Calculated properties

amorphous Al2O3 with 7.2 OH per nm², reaction O-H* + AlMe3 → O-AlMe2* + CH4 (AlMe3 = trimethylaluminium) at a full inhibitor layer of bis(dimethylamino)dimethylsilane (bound by SiMe2(NMe2)2 + H* → SiC4H12N* + C2H7N; 1.8 per nm²), 1.11 nm² cell / r²SCAN+rVV10 (remark: one patch of a glass that a learned potential made; the slab has a lower form) / Bader charge of the reacting O atom at the transition state: -1.57 e / Bader charge of the reacting H atom at the transition state: 0.54 e / Bader charge of the reacting Al atom at the transition state: 2.44 e / Bader charge of the reacting C atom at the transition state: -0.59 e
amorphous TiO2 with 4.1 OH per nm², reaction O-H* + Ru(C6H6)(chd) → O-Ru(chd)(C6H6·H)* (Ru(C6H6)(chd) = (benzene)(1,3-cyclohexadiene)ruthenium), 1.46 nm² cell / r²SCAN+rVV10 (remark: one patch of a glass that a learned potential made) / Bader charge of the reacting O atom at the transition state: -1.00 e / Bader charge of the reacting H atom at the transition state: 0.20 e / Bader charge of the reacting Ru atom at the transition state: 0.77 e / Bader charge of the reacting C atom at the transition state: -0.07 e
a-SiO₂ (4.1 OH/nm²), reaction O-[C3H9Si]* + ZnEt2 → O-ZnEt* + [C3H9Si]Et (ZnEt2 = diethylzinc) at a full inhibitor layer of (dimethylamino)trimethylsilane (bound by SiMe3(NMe2) + H* → SiC3H9* + C2H7N; 2.8 per nm²), 1.45 nm² supercell / r²SCAN+rVV10 (remark: one patch of a glass that a learned potential made; the slab has a lower form) / Bader charge of the reacting O atom at the transition state: -1.60 e / Bader charge of the reacting Si atom at the transition state: 2.90 e / Bader charge of the reacting Zn atom at the transition state: 1.00 e / Bader charge of the reacting C atom at the transition state: -0.57 e
a-InGaZnO₄ with 6.9 OH/nm², etch step *Ga + *OH + HF(g) → *Ga-F + H2O(g) (HF turning OH into H2O, with its F going to Ga), 1.16 nm² surface cell / r²SCAN+rVV10 (remark: one patch of a glass that a learned potential made; the surface is metastable, as it has a lower form) / Bader charge of the reacting O atom at the transition state: -1.27 e / Bader charge of the reacting Ga atom at the transition state: 1.94 e / Bader charge of the reacting F atom at the transition state: -0.80 e / Bader charge of the reacting H atom at the transition state: 0.69 e
hydroxylated monoclinic HfO2(001), with 7.6 bridging OH per nm², reaction O-H* + SiMe3(NMe2) → O-SiMe3* + HNMe2 (first ligand exchange), 1.06 nm² cell / r²SCAN+rVV10 / Bader charge of the reacting O atom at the transition state: -1.40 e / Bader charge of the reacting H atom at the transition state: 0.44 e / Bader charge of the reacting Si atom at the transition state: 2.99 e / Bader charge of the reacting N atom at the transition state: -1.29 e
native copper oxide modeled as Cu₂O(100) with 5.6 bridging OH nm⁻², reaction O-[C4H12NSi]* + MoCl5 → O-MoCl4* + [C4H12NSi]Cl at a full inhibitor layer of bis(dimethylamino)dimethylsilane (bound by SiMe2(NMe2)2 + H* → SiC4H12N* + C2H7N; 1.4 per nm²), less one molecule per cell,, 1.43 nm² supercell / r²SCAN+rVV10 / Bader charge of the reacting O atom at the transition state: -1.23 e / Bader charge of the reacting Si atom at the transition state: 2.98 e / Bader charge of the reacting Mo atom at the transition state: 1.87 e / Bader charge of the reacting Cl atom at the transition state: -0.64 e
Mo(110) (clean surface), reaction MoO2(acac)2 → MoO(acac)2* + O* (MoO2(acac)2 = bis(acetylacetonato)dioxomolybdenum), 1.54 nm² supercell / r²SCAN+rVV10 (remark: an unconfirmed saddle; other bonds change too) / Bader charge of the reacting O atom at the transition state: -1.12 e
(0001) surface of rhenium carrying 8.6 O per nm² on the terrace, etch step *ReO2 + *O → ReO3(g) (the Re is an adatom, and takes O from the terrace), 1.05 nm² surface cell / r²SCAN+rVV10 / Bader charge of the reacting O atom at the transition state: -1.04 e
a-Ta₂O₅ (4.7 OH/nm²), reaction O-H* + MoO2Cl2 → O-MoO2Cl* + HCl at a full inhibitor layer of (dimethylamino)trimethylsilane (bound by SiMe3(NMe2) + H* → SiC3H9* + C2H7N; 3.9 per nm²), less one molecule per cell,, 1.27 nm² supercell / r²SCAN+rVV10 (remark: one patch of a glass that a learned potential made; the slab has a lower form) / Bader charge of the reacting O atom at the transition state: -1.19 e / Bader charge of the reacting H atom at the transition state: 0.49 e / Bader charge of the reacting Mo atom at the transition state: 2.56 e / Bader charge of the reacting Cl atom at the transition state: -0.55 e
Ru(0001) (clean surface), reaction [C4H10O3P]H* + HfCl4 → [C4H10O3P]HfCl3* + HCl at a full inhibitor layer of butylphosphonic acid (bound by BuPO3H2 → PC4H10O3* + ½ H2; 5.7 per nm²), less one molecule per cell,, 1.57 nm² supercell / r²SCAN+rVV10 (remark: the reference layer relaxed to a lower form) / Bader charge of the reacting O atom at the transition state: -1.44 e / Bader charge of the reacting H atom at the transition state: 0.62 e / Bader charge of the reacting Hf atom at the transition state: 2.58 e / Bader charge of the reacting Cl atom at the transition state: -0.69 e
(0001)-oriented GaN whose top Ga sites are 75% OH-covered and otherwise H₂O-covered, etch step *Ga + *OH + HF(g) → *Ga-F + H2O(g) (HF turning OH into H2O), 1.05 nm² surface cell / r²SCAN+rVV10 (remark: the polar slab has an unscreened field; the saddle covers only a later part of the step; the surface is metastable, as it has a lower form) / Bader charge of the reacting O atom at the transition state: -1.28 e / Bader charge of the reacting F atom at the transition state: -0.82 e / Bader charge of the reacting H atom at the transition state: 0.67 e
NH₂/OH/NH-terminated amorphous Si₂N₂O (1.7, 3.4 and 3.4 groups/nm², respectively), reaction O-[C3H9Si]* + HfCl4 → O-HfCl3* + [C3H9Si]Cl at a full inhibitor layer of (dimethylamino)trimethylsilane (bound by SiMe3(NMe2) + H* → SiC3H9* + C2H7N; 2.5 per nm²), less one molecule per cell,, 1.18 nm² supercell / r²SCAN+rVV10 (remark: one patch of a glass that a learned potential made; the slab has a lower form) / Bader charge of the reacting O atom at the transition state: -1.56 e / Bader charge of the reacting Si atom at the transition state: 2.87 e / Bader charge of the reacting Hf atom at the transition state: 2.58 e / Bader charge of the reacting Cl atom at the transition state: -0.67 e